1. elemental silicon, interstitial vanadium, charge +1, spin 2, about D2d symmetry, nucleus: Si with 4 Si at 2.33 to 2.41 Å and 1 V at 2.48 Å, 2.48 Å from the atom with the most spin, mean of 4 alike: DD-PBE0 on HSE06 geometries (remark: the ground state is unsure) local spin population from Voronoi analysis 0.100 electrons